Calculated properties

At the r²SCAN on r²SCAN+rVV10 geometries level, reacted benzaldehyde (inserted into a surface Si-O bond) on dehydrated a-SiO2 surface carrying free OH groups (1.4 per nm²) alongside strained, exposed Si atoms (coverage = 0.69/nm2) (remark: one small patch, and a learned potential made the glass; the surface is metastable, as it has a lower form; other products may be lower) shows a change in the vacuum energy level from the adsorbate-free to the adsorbate-covered surface of 0.08 eV.
At the harmonic transition-state theory on optB88-vdW//rev-vdW-DF2 level, CH2CN(ads) → CHCN(ads) + H(ads) on the Mo(110) surface (remark: the same calculation in rev-vdW-DF2 missed its lab check on barriers) shows a log10 of the rate constant of the forward reaction in s⁻¹ at 200 °C of 6.0, a log10 of the rate constant of the forward reaction in s⁻¹ at 300 °C of 7.2, a log10 of the rate constant of the forward reaction in s⁻¹ at 400 °C of 8.1 and a log10 of the reverse rate constant in s⁻¹ at 300 °C, per site at unit coverages of 4.5.
According to ωB97M-V//ωB97X-D3(BJ), the gas-phase dissociative ionization e⁻ + GaCl2(NMe3) → GaCl2 + NMe3⁺ + 2 e⁻ (remark: not checked against measurements) has a thermochemical threshold at 0 K of 8.93 eV.
According to LAK on r²SCAN geometries, a Zn atom (bonded to 4 O; 3.20 Å from the defect) at an O vacancy (charge +2; the missing O was bonded to 2 In and 2 Zn; nearest metals Zn at 2.1 Å, In at 2.3 Å, In at 2.5 Å, Zn at 3.0 Å and Zn at 3.1 Å) in amorphous In-Zn-O with In:Zn = 1:1 (remark: such values missed their lab check; a learned potential made the glass; the sign means little, as η is near 1) has a C_Q (e²qQ/h) of ⁶⁷Zn of 22.0 MHz.
According to r²SCAN on r²SCAN+rVV10 geometries, a C atom (bonded to 3 H and O; one of 4 alike) of intact adsorbed Hf(OMe)4 on Si(100)-(2×1), with one OH and one H on each dimer, and every OH on the same side of the row (coverage 0.85 per nm²) has a ground-state Bader charge of C of 0.52 e, a C Bader charge (core-hole state, incl. hole charge) of -0.57 e, a number of electrons gained by the adsorbate on core-hole formation from Bader analysis, which overestimates the charge transfer of 0.08 and a spread of the C 1s initial-state shifts across like atoms (highest minus lowest) of 0.39 eV.
At the r²SCAN+rVV10 level, Cl2 adsorbed on TiN(111) with a full monolayer of NH at the next N lattice sites (coverage 1.08 per nm², reacted: split into 2 × Cl (on Ti), 1 Cl-Cl bond opened) (remark: an idealized termination) shows a Σq_Bader over the original adsorbate atoms of -1.35 e and an adsorption-induced work function change of 2.32 eV.
At the r²SCAN-D4/SMD//B3LYP-D4 level, the reaction of the OH⁻ anion with GeH(SiH3)F–SiH3 (model compound for SiGe) that cleaves the Ge–Si linkage in water (plus 3 explicit H2O, etchant conc. 1 M, proceeding associatively) (remark: this method missed its lab check) shows a G_rel of the reactant complex (RC) at 25 °C, with the infinitely separated reactants set to zero of 30.7 kJ mol⁻¹, a G(first intermediate, adduct) − G(separated reactants) at 25 °C of -8.7 kJ mol⁻¹, a second-intermediate free energy referenced to the free reactants (bond broken, entering group bonded to the centre, 25 °C) of 85.1 kJ mol⁻¹, a ΔG(TS3, H transfer) vs. separated reactants at 25 °C of 82.8 kJ mol⁻¹ and a relative Gibbs energy of the post-reaction complex (25 °C, separated reactants as zero) of -24.1 kJ mol⁻¹.
According to optB88-vdW on rev-vdW-DF2 geometries, an ordered monolayer of the sulfonic acid C18H38O3S (R-SO3H → RSO3* + H*, R = octadecyl, H* on a surface anion) on anatase-type TiO2 with a clean exposed (101) plane (molecular coverage 2.58 nm⁻², 1 per periodic cell) (remark: this kind of calculation missed its lab check; such changes were mostly too negative) has a change in work function after coating, taken as the vacuum-level step with band bending neglected of -0.13 eV.